Calculated properties

According to HSE06 on r2SCAN geometries, a Ga atom (bonded to 4 O; 3.69 Å from the defect) at an O vacancy (charge +2; the missing O was bonded to 1 In and 2 Ga; nearest metals In at 1.9 Å, Ga at 2.2 Å, Ga at 2.7 Å, Ga at 3.4 Å and Ga at 3.5 Å) in amorphous multicomponent oxide with In, Ga and Zn cations in a mole ratio of 3:2:1 (remark: such values missed their lab check; a learned potential made the glass; includes a lasting rearrangement of the glass) has a quadrupole coupling C_Q of ⁷¹Ga of -26.3 MHz.

According to r2SCAN+rVV10, the band of the symmetric C-H stretch of CH3 bonded to Ir (one mode per cell) at the reacting site before the step Me* → CH2* + H* (earlier: Me is adsorbed alone) on bare Ir(111) (1.0 nm² cell) has a mean length of the stretching bonds of 1.092 Å and a Cartesian force constant between the bond's two atoms (along the bond) of 30.4 eV/Å².

At the HSE06 (partly with r2SCAN force constants) + T-matrix level, a Cr$_{i}$ center in diamond-cubic Ge [Fd$\bar{3}$m, cubic] (q = +1, 5 unpaired spins) (remark: not checked against measurements; leaves out scattering by the defect's spin or reorientation) shows a lowest resonant phonon-scattering frequency (sharp or broad, from the scattering phase shifts) of 3.8 THz.

At the PBEsol with a finer k-mesh on r2SCAN+rVV10 geometries level, a shorted capacitor of polar (Pca21) Hf0.5Zr0.5O2 (111) between Rh(111) electrodes (6 cation planes thick, ordered alloy, fcc Rh strained to fit the film, abrupt single-domain model, polarization counted from cubic fluorite, with 1/2 O removed and 1/2 N added for each outermost cation at its top interface, polarized toward the top interface) (remark: the same calculation in HSE06 missed its lab check) shows an electron barrier (interface that the polarization points away from) of 1.74 eV, an electron barrier (interface that the polarization points toward) of 1.50 eV, a hole barrier (interface that the polarization points away from) of 2.28 eV and a hole barrier (interface that the polarization points toward) of 2.53 eV.